{"formula": "orthorhombic TiSi", "sg": "Pnma, orthorhombic", "case": "interstitial phosphorus atom, P2 partial pressure of 1 bar, provided no compound precipitates", "xc": "r2SCAN+rVV10 on rescaled r2SCAN geometries", "remark": "not checked against measurements", "log10 of the phosphorus solubility (atoms per host atom) at 100 °C": -31.4, "log10 of the phosphorus solubility (atoms per host atom) at 400 °C": -19.6, "log10 of the phosphorus solubility (atoms per host atom) at 800 °C": -14.1}
{"formula": "tetragonal Ti₂N", "sg": "P4₂/mnm, tetragonal", "case": "interstitial phosphorus atom, kick-out configuration with P on the N site, in equilibrium with 1 bar P2, provided no compound precipitates", "xc": "PBEsol on rescaled r2SCAN geometries", "remark": "not checked against measurements; the lowest interstitial has a host atom off its site, which may take a high barrier to reach; in the undisturbed crystal it would dissolve less, bind to vacancies more strongly and perhaps move faster; beyond the dilute limit, so only a formal value", "log10 of the phosphorus solubility (atoms per host atom) at 100 °C": 1.2, "log10 of the phosphorus solubility (atoms per host atom) at 400 °C": -1.4}
{"formula": "hexagonal VSi₂", "sg": "P6₂22, hexagonal", "case": "interstitial phosphorus atom, P_PH₃ = P_H₂ = 1 bar, solid solution only, compounds not considered", "xc": "PBEsol on rescaled r2SCAN geometries", "remark": "not checked against measurements", "log10 of the phosphorus solubility (atoms per host atom) at 100 °C": -50.7, "log10 of the phosphorus solubility (atoms per host atom) at 400 °C": -28.1, "log10 of the phosphorus solubility (atoms per host atom) at 800 °C": -17.5}